First-principles data

transition-state theory on r2SCAN+rVV10 predicts that one CO2 molecule in organosilicate glass (SiCOH) with CH2 as a quarter of its bridges (modelled as Si32C16O48H32) (at one cell's bottleneck, in a ring of 8 Si, 2 C and 6 O atoms, centred 1.58 Å from the nearest atom of the undisturbed glass, closest contact O to H 2.32 Å) (remark: not checked against measurements; the glass is a bond-switching model; uncertain by an order of magnitude or more; a real film may be far more permeable) has a decimal logarithm of the permeability P (mol m⁻¹ s⁻¹ Pa⁻¹) of that simulation cell in the dilute-gas limit at 200 °C of -19.4 and a decimal logarithm of the permeability P (mol m⁻¹ s⁻¹ Pa⁻¹) of that simulation cell in the dilute-gas limit at 400 °C of -18.1.